DFT results

KTlSn2O6 (space group Fm-3m) was studied in r2SCAN+rVV10, where its crystal density equals 7.23 g/cm³, its energy above the lowest-energy combination of other phases equals 269 meV per atom, its energy of cohesion equals 4.11 eV per atom and its electronic DOS g(EF) equals 0.57 per eV per atom.